First-principles data

rearranged OH-bearing amorphous SiO<sub>2</sub> surface at an adsorbed HCl coverage of 4.1 nm⁻², periodic surface cell, 1.45 nm² in area; r2SCAN+rVV10 (remark: a rebuilt layer, which a real surface needn't reach; one patch of a glass that a learned potential made); mean Bader charge before modification of surface O bonded to 1 H of the added atoms: -1.68 e; mean QTAIM (Bader) atomic charge of surface O in the modified surface, 1 added H attached: -1.47 e; mean d(O–Si) of intact back bonds, pre-modification, surface O receiving 1 added H: 1.631 angstrom; post-modification average O–Si back-bond distance (unbroken bonds) at surface O sites with 1 added H: 1.628 angstrom
Si(111):H, one H on each top Si atom, after substituting F for 2.6 H per nm², periodic surface cell, 1.15 nm² in area; r2SCAN+rVV10; mean Bader charge before modification of surface Si bonded to 1 F of the added atoms: 0.67 e; mean QTAIM (Bader) atomic charge of surface Si in the modified surface, 1 added F attached: 0.80 e; pre-modification average Si–Si back-bond distance (bonds that remain unbroken) at surface Si sites that bind 1 added F: 2.346 angstrom; mean d(Si–Si) of intact back bonds, post-modification, surface Si with 1 added F: 2.347 angstrom
rearranged form of fluorinated rutile TiO2(110), with terminal F and bridging F, after replacing 5.2 O per nm² by 2 F each, periodic surface cell, 1.15 nm² in area; r2SCAN+rVV10 (remark: a rebuilt layer, which a real surface needn't reach; sensitive to the slab's thickness); mean Bader charge before the modification, lifted surface Ti bonded to 3 F of the added atoms: 2.41 e; mean Bader charge on the modified surface, lifted Ti bonded to 3 added F: 2.50 e; mean length of the intact back bonds to F before the modification (lifted surface Ti bonded to 3 F of the added atoms): 1.946 Å; mean length of the intact back bonds to F after the modification (lifted surface Ti bonded to 3 F of the added atoms): 2.051 Å
HBr-treated ZnO(10-10) (wurtzite, bare before treatment, 6.0 molecules adsorbed per nm²), periodic surface cell, 1.34 nm² in area; r2SCAN+rVV10 (remark: a rebuilt layer, which a real surface needn't reach); mean Bader charge before the modification, lifted surface Zn bonded to 3 Br of the added atoms: 1.24 e; mean Bader charge on the modified surface, lifted Zn bonded to 3 added Br: 1.07 e
α-Al<sub>2</sub>O<sub>3</sub>(0001) (initially bare) after replacement of 5.1 O/nm² with 2 Br per O, periodic surface cell, 1.37 nm² in area; r2SCAN+rVV10 (remark: a rebuilt layer, which a real surface needn't reach); mean Bader charge before the modification, lifted surface Al bonded to 3 Br of the added atoms: 2.55 e; mean Bader charge on the modified surface, lifted Al bonded to 3 added Br: 2.44 e; mean d(Al–O) of intact back bonds before modification (lifted surface Al bearing 3 added Br): 1.687 angstrom; avg. Al–O backbond length, post-modification (intact bonds only, raised surface Al with 3 added Br attached): 1.758 angstrom
initially bare Ru(0001), after adsorbing 4.0 O per nm², 0.76 nm² cell; r2SCAN+rVV10; mean Bader charge before modification of surface Ru bonded to 1 O of the added atoms: -0.06 e; mean QTAIM (Bader) atomic charge of surface Ru in the modified surface, 1 added O attached: 0.25 e; pre-modification average Ru–Ru back-bond distance (bonds that remain unbroken) at surface Ru sites that bind 1 added O: 2.656 angstrom; mean d(Ru–Ru) of intact back bonds, post-modification, surface Ru with 1 added O: 2.672 angstrom
a rearranged form of fluorinated monoclinic HfO2(-111), with F, after replacing 0.8 O per nm² by 2 F each, 1.31 nm² cell; r2SCAN+rVV10 (remark: a rebuilt layer, which a real surface needn't reach); mean Bader charge before modification of surface Hf bonded to 1 F of the added atoms: 2.76 e; mean QTAIM (Bader) atomic charge of surface Hf in the modified surface, 1 added F attached: 2.79 e; average bond length d<sub>avg</sub> of unbroken back bonds to F and O (pre-modification, surface Hf that bonds to 1 added F): 2.152 angstrom; post-modification mean length of intact back-bonds to F and O at surface Hf sites with 1 added F: 2.147 angstrom
initially bare diamond(100), with symmetric dimers (2×1), after adsorbing 7.9 F per nm², 1.01 nm² cell; r2SCAN+rVV10 (remark: r2SCAN+rVV10's magnetism here may be an artefact); mean Bader charge before modification of surface C bonded to 1 F of the added atoms: -0.04 e; mean QTAIM (Bader) atomic charge of surface C in the modified surface, 1 added F attached: 0.64 e; pre-modification average C–C back-bond distance (bonds that remain unbroken) at surface C sites that bind 1 added F: 1.469 angstrom; mean d(C–C) of intact back bonds, post-modification, surface C with 1 added F: 1.561 angstrom
Ni(110) slab, initially bare, with H surface coverage of 8.8 atoms per square nanometre, periodic surface cell, 0.68 nm² in area; r2SCAN+rVV10 (remark: its electronic state is in doubt); mean Bader charge before modification of surface Ni bonded to 1 H of the added atoms: -0.01 e; mean QTAIM (Bader) atomic charge of surface Ni in the modified surface, 1 added H attached: 0.10 e; pre-modification average Ni–Ni back-bond distance (bonds that remain unbroken) at surface Ni sites that bind 1 added H: 2.434 angstrom; mean d(Ni–Ni) of intact back bonds, post-modification, surface Ni with 1 added H: 2.437 angstrom
reconstructed hydroxylated hexagonal La<sub>2</sub>O<sub>3</sub>(0001) (OH-terminated) with 10.0 OH/nm² replaced by F, periodic surface cell, 1.20 nm² in area; r2SCAN+rVV10 (remark: a rebuilt layer, which a real surface needn't reach); mean Bader charge before modification of surface La bonded to 3 F of the added atoms: 2.15 e; mean QTAIM (Bader) atomic charge of surface La in the modified surface, 3 added F attached: 2.19 e; mean d(La–O) of intact back bonds, pre-modification, surface La receiving 3 added F: 2.455 angstrom; post-modification average La–O back-bond distance (unbroken bonds) at surface La sites with 3 added F: 2.440 angstrom
AlN(0001) (initially 0.75 ML NH<sub>2</sub> + 0.25 ML NH<sub>3</sub> filling the Al top sites) with 3.0 F atoms per nm² in place of NH<sub>2</sub>, periodic surface cell, 1.00 nm² in area; r2SCAN+rVV10 (remark: the polar slab has an unscreened field); mean Bader charge before modification of surface Al bonded to 1 F of the added atoms: 2.50 e; mean QTAIM (Bader) atomic charge of surface Al in the modified surface, 1 added F attached: 2.53 e; mean d(Al–N) of intact back bonds, pre-modification, surface Al receiving 1 added F: 1.898 angstrom; post-modification average Al–N back-bond distance (unbroken bonds) at surface Al sites with 1 added F: 1.880 angstrom
pristine MgO(100) after adsorption of 2.8 HBr/nm², periodic surface cell, 1.41 nm² in area; r2SCAN+rVV10 (remark: a rebuilt layer, which a real surface needn't reach); mean Bader charge before modification of surface O bonded to 1 H of the added atoms: -1.74 e; mean QTAIM (Bader) atomic charge of surface O in the modified surface, 1 added H attached: -1.53 e; mean d(O–Mg) of intact back bonds, pre-modification, surface O receiving 1 added H: 2.103 angstrom; post-modification average O–Mg back-bond distance (unbroken bonds) at surface O sites with 1 added H: 2.163 angstrom
S-adsorbed RuAl(110) (θ = 4.0 S/nm², initially adsorbate-free surface), periodic surface cell, 1.00 nm² in area; r2SCAN+rVV10 (remark: r2SCAN+rVV10's magnetism here may be an artefact); mean Bader charge before modification of surface Ru bonded to 1 S of the added atoms: -1.83 e; mean QTAIM (Bader) atomic charge of surface Ru in the modified surface, 1 added S attached: -1.50 e; mean d(Ru–Al) of intact back bonds, pre-modification, surface Ru receiving 1 added S: 2.577 angstrom; post-modification average Ru–Al back-bond distance (unbroken bonds) at surface Ru sites with 1 added S: 2.603 angstrom
Si<sub>0.5</sub>Ge<sub>0.5</sub>(100)-(2×1):Cl surface (one Cl on each dimer atom) with 6.5 O per nm² then adsorbed, periodic surface cell, 1.23 nm² in area; r2SCAN+rVV10 (remark: a rebuilt layer, which a real surface needn't reach; one random arrangement of the alloy); mean Bader charge before modification of surface Ge bonded to 1 O of the added atoms: 0.34 e; mean QTAIM (Bader) atomic charge of surface Ge in the modified surface, 1 added O attached: 0.97 e; mean length of the intact back bonds to Ge, Si before the modification (surface Ge bonded to 1 O of the added atoms): 2.423 Å; mean length of the intact back bonds to Ge, Si after the modification (surface Ge bonded to 1 O of the added atoms): 2.406 Å
H-adsorbed InP(110) (θ = 12.2 H/nm², initially adsorbate-free surface), periodic surface cell, 1.47 nm² in area; r2SCAN+rVV10 (remark: a rebuilt layer, which a real surface needn't reach); mean Bader charge before the modification, lifted surface P bonded to 3 H of the added atoms: -0.82 e; mean Bader charge on the modified surface, lifted P bonded to 3 added H: 1.62 e; mean d(P–In) of intact back bonds before modification (lifted surface P bearing 3 added H): 2.509 angstrom; avg. P–In backbond length, post-modification (intact bonds only, raised surface P with 3 added H attached): 2.712 angstrom
Ir(111) slab, initially bare, with S surface coverage of 7.9 atoms per square nanometre, periodic surface cell, 0.76 nm² in area; r2SCAN+rVV10; mean Bader charge before modification of surface Ir bonded to 1 S of the added atoms: -0.07 e; mean QTAIM (Bader) atomic charge of surface Ir in the modified surface, 1 added S attached: 0.07 e; pre-modification average Ir–Ir back-bond distance (bonds that remain unbroken) at surface Ir sites that bind 1 added S: 2.699 angstrom; mean d(Ir–Ir) of intact back bonds, post-modification, surface Ir with 1 added S: 2.702 angstrom
2D MoS<sub>2</sub> (one monolayer thick) after uptake of 5.7 O atoms per nm², periodic surface cell, 1.40 nm² in area; r2SCAN+rVV10 (remark: a rebuilt layer, which a real surface needn't reach); mean Bader charge before modification of surface Mo bonded to 1 O of the added atoms: 1.33 e; mean QTAIM (Bader) atomic charge of surface Mo in the modified surface, 1 added O attached: 1.53 e; mean d(Mo–S) of intact back bonds, pre-modification, surface Mo receiving 1 added O: 2.403 angstrom; post-modification average Mo–S back-bond distance (unbroken bonds) at surface Mo sites with 1 added O: 2.403 angstrom
rutile SnO<sub>2</sub> with 7.0 substitutions per nm² (2 Cl for one O) on its originally clean (110) facet, periodic surface cell, 1.29 nm² in area; r2SCAN+rVV10 (remark: a rebuilt layer, which a real surface needn't reach; sensitive to the slab's thickness); mean Bader charge before modification of surface Sn bonded to 2 Cl of the added atoms: 2.55 e; mean QTAIM (Bader) atomic charge of surface Sn in the modified surface, 2 added Cl attached: 2.48 e; mean d(Sn–O) of intact back bonds, pre-modification, surface Sn receiving 2 added Cl: 2.084 angstrom; post-modification average Sn–O back-bond distance (unbroken bonds) at surface Sn sites with 2 added Cl: 2.045 angstrom
Cu(100) slab, initially bare, with N surface coverage of 7.9 atoms per square nanometre, periodic surface cell, 1.01 nm² in area; r2SCAN+rVV10; mean Bader charge before modification of surface Cu bonded to 2 N of the added atoms: -0.02 e; mean QTAIM (Bader) atomic charge of surface Cu in the modified surface, 2 added N attached: 0.53 e; pre-modification average Cu–Cu back-bond distance (bonds that remain unbroken) at surface Cu sites that bind 2 added N: 2.499 angstrom; mean d(Cu–Cu) of intact back bonds, post-modification, surface Cu with 2 added N: 2.577 angstrom
hydroxylated (010) face of beta-Ga<sub>2</sub>O<sub>3</sub>, originally bearing 5.8 terminal and 5.8 bridging OH per square nanometer, of which 0.7 per square nanometer are replaced by bromine, periodic surface cell, 1.37 nm² in area; r2SCAN+rVV10; mean Bader charge before modification of surface Ga bonded to 1 Br of the added atoms: 2.00 e; mean QTAIM (Bader) atomic charge of surface Ga in the modified surface, 1 added Br attached: 1.89 e; mean d(Ga–O) of intact back bonds, pre-modification, surface Ga receiving 1 added Br: 1.937 angstrom; post-modification average Ga–O back-bond distance (unbroken bonds) at surface Ga sites with 1 added Br: 1.937 angstrom
Mo(110) slab, initially bare, with N surface coverage of 10.7 atoms per square nanometre, periodic surface cell, 0.84 nm² in area; r2SCAN+rVV10 (remark: a rebuilt layer, which a real surface needn't reach); mean Bader charge before modification of surface Mo bonded to 1 N of the added atoms: 0.05 e; mean QTAIM (Bader) atomic charge of surface Mo in the modified surface, 1 added N attached: 0.27 e; pre-modification average Mo–Mo back-bond distance (bonds that remain unbroken) at surface Mo sites that bind 1 added N: 2.706 angstrom; mean d(Mo–Mo) of intact back bonds, post-modification, surface Mo with 1 added N: 2.763 angstrom
Ag(100) slab, initially bare, with Cl surface coverage of 12.0 atoms per square nanometre, periodic surface cell, 1.33 nm² in area; r2SCAN+rVV10 (remark: a rebuilt layer, which a real surface needn't reach); mean Bader charge before the modification, lifted surface Ag bonded to 3 Cl of the added atoms: -0.02 e; mean Bader charge on the modified surface, lifted Ag bonded to 3 added Cl: 0.51 e; ⟨d_Ag–Ag⟩ of intact back bonds prior to surface modification (lifted surface Ag bearing 3 added Cl): 2.882 angstrom; mean Ag–Ag back-bond length after modification (intact bonds, lifted surface Ag bound to 3 added Cl): 2.987 angstrom
rearranged OH-bearing amorphous InGaZnO<sub>4</sub> surface at an adsorbed HCl coverage of 1.7 nm⁻², periodic surface cell, 1.16 nm² in area; r2SCAN+rVV10 (remark: a rebuilt layer, which a real surface needn't reach; one patch of a glass that a learned potential made); mean Bader charge before modification of surface Ga bonded to 1 Cl of the added atoms: 1.94 e; mean QTAIM (Bader) atomic charge of surface Ga in the modified surface, 1 added Cl attached: 1.91 e; mean d(Ga–O) of intact back bonds, pre-modification, surface Ga receiving 1 added Cl: 1.842 angstrom; post-modification average Ga–O back-bond distance (unbroken bonds) at surface Ga sites with 1 added Cl: 1.858 angstrom
initially bare cubic TaN(100), after replacing 7.8 N per nm² by 3 F each, 0.77 nm² cell; r2SCAN+rVV10 (remark: a rebuilt layer, which a real surface needn't reach; r2SCAN+rVV10's magnetism here may be an artefact; the slab may be too thin; the starting surface has a lower form); mean Bader charge before the modification, lifted surface Ta bonded to 2 F of the added atoms: 1.65 e; mean Bader charge on the modified surface, lifted Ta bonded to 2 added F: 1.59 e; mean d(Ta–N) of intact back bonds before modification (lifted surface Ta bearing 2 added F): 2.253 angstrom; avg. Ta–N backbond length, post-modification (intact bonds only, raised surface Ta with 2 added F attached): 2.184 angstrom